Calculated properties

Within DFT (r2SCAN), VCoP (No. 62) is found to have a calculated density of 6.85 g cm⁻³, an E_hull (compound itself excluded from the hull) of -151 meV atom⁻¹, a cohesive energy of the solid of 5.10 eV atom⁻¹ and a N(E_F) of 0.07 per eV per atom.
Within DFT (r2SCAN), AgBi3O6 (No. 10) is found to have a calculated density of 9.01 g cm⁻³, an E_hull (compound itself excluded from the hull) of 49 meV atom⁻¹ and a cohesive energy of the solid of 3.64 eV atom⁻¹.
Within DFT (r2SCAN), MgHgCd2S4 (I-42m) is found to have a calculated density of 4.84 g cm⁻³, an E_hull (compound itself excluded from the hull) of 20 meV atom⁻¹ and a cohesive energy of the solid of 2.88 eV atom⁻¹.
Within DFT (r2SCAN), Ba3LaO4 (No. 12) is found to have a calculated density of 6.40 g cm⁻³, an E_hull (compound itself excluded from the hull) of 25 meV atom⁻¹, a cohesive energy of the solid of 5.54 eV atom⁻¹ and a N(E_F) of 0.23 per eV per atom.